Computed values

1. bare TiN(100), surface Ti atom (bonded to 5 N, and to Al of the adsorbate; 0.2 Å below the adsorbate-free surface's top heavy atom) beside the adsorbed product of the step AlMe2(OiPr) → AlMe(OiPr)* + Me*, coverage 0.86 per nm²: PBEsol ΔSCF on r²SCAN+rVV10 geometries (remark: its lab check passed, but had no case like this; the program warned about the relaxation's electronic state; its calibration, in a metal, may not carry over; the product may have lower forms) Ti 2p3/2 core-level binding energy (CLBE, Fermi-level reference, aligned to one measured peak) 454.40 eV
2. hydroxylated anatase TiO2(001) at a terminal OH coverage of 4.7 nm⁻², surface Ti atom (bonded to 5 O, and to F of the adsorbate; 1.6 Å below the adsorbate-free surface's top heavy atom; one of 3 alike) beside intact adsorbed HfF4, adsorbed at an areal density of 0.78/nm²: r²SCAN ΔSCF on r²SCAN+rVV10 geometries (remark: its lab check passed, but had no case like this; the real surface's full reconstruction is left out; its calibration, in a metal, may not carry over; less sure for a transition metal in a compound) binding energy Eb of the titanium 2p3/2 level with respect to the vacuum level of the surface without adsorbates (calibrated to one measured line) 463.54 eV